| Compound | Space group | System | Functional | Remark | Substitution energy [eV] |
|---|---|---|---|---|---|
| SrMo₂Si₂C | P4/mmm, No. 123 | O_C defect, 1 in 4 | DFT-HSE06 | - | -2.6 |
| CeCoGe3 | I4mm | Zr substituting for Ce, 1 in 5 | DFT-r2SCAN | - | 1.7 |
| TiNiAg | I4mm, No. 107 | Au_Ni defect, 1 in 9 | PET-OMat-S (machine-learned potential) | - | 0.0 |
| Y₂RuNi₃P₄ | P4̄m2, No. 115 | Sb_P defect (site 2 of 3), 1 in 16 | vdW-DF-cx | doubtful: it includes the strain energy of another functional's geometry | 2.5 |
| ordered GaP₀.₂₅As₀.₅Sb₀.₂₅ | P4̄m2, No. 115 | N_As defect, 1 in 8 | DFT-r2SCAN | - | 1.4 |
| Tl₂Te₃ | C2/m, No. 12 | Br_Te defect (4-fold site), 1 in 18 | DFT-HSE06 | doubtful: it includes the strain energy of another functional's geometry | -0.4 |
| MgZn2SSe2 | Imm2 | As substituting for Se (next to 4 Zn), 1 in 10 | MACE-MPA-0 (machine-learned potential) | - | 1.6 |
| WV2O6 | P42/mnm | Cd substituting for W, 1 in 4 | DFT-PBEsol | - | 2.3 |
| TiTaRuCo | Pmmm, No. 47 | Mn_Ta defect, 1 in 8 | DFT-HSE06 | doubtful: it includes the strain energy of another functional's geometry | 0.2 |
| VW₂GeSi₅ | I4mm, No. 107 | Ta_V defect, 1 in 4 | DFT-HSE06 | - | 0.1 |
| Y₂Ir₃Si₅ | C2/c, No. 15 | In_Si defect (site 3 of 3), 1 in 20 | DFT-r2SCAN | - | 1.7 |
| IrPt | P4/nmm, No. 129 | Cu_Ir defect, 1 in 16 | DFT-PBEsol | - | 0.1 |
| MgLa3Pt2AuIn2 | Amm2 | Hg substituting for In, 1 in 8 | PET-OMAD-S (machine-learned potential) | - | 0.0 |
| BaAuGe | P2₁3, No. 198 | Cd_Au defect, 1 in 8 | DFT-r2SCAN | - | 0.9 |
| FeCo3Pt4 | I4/mmm | Mn substituting for Co (next to 4 Co and 8 Pt), 1 in 12 | DFT-PBEsol | - | -0.5 |
| Sr₃Sn₂O₇ | Cmcm, No. 63 | Bi_Sr defect (5-fold site), 1 in 6 | WC | doubtful: it includes the strain energy of another functional's geometry | 5.8 |